Simulation summary

Task: estimate the rSCAN result for tetragonal TlInAl2Po4 in P4/mcc (remark: doubtful: it includes the strain energy of another functional's geometry).
Answer: ΔE relative to the I422 configuration -0.630 meV/atom